Compound  Method  Shortest adsorbate-to-substrate Al–Cu bond distance [Å]  Minimum Al-Al bond length between adsorbate and surface [Å]  Shortest adsorbate-to-substrate H–Al bond distance [Å]  Shortest adsorbate-to-substrate I–Al bond distance [Å]  r(Al–H) within the adsorbate [Å]  Largest Al-I bond length inside the adsorbate [Å]
AlHI2 on the Al/Cu-terminated η2-CuAl(001) surface, with a the longest and b the shortest cell axis  rev-vdW-DF2  2.35  2.71  1.77  2.83  1.77  2.71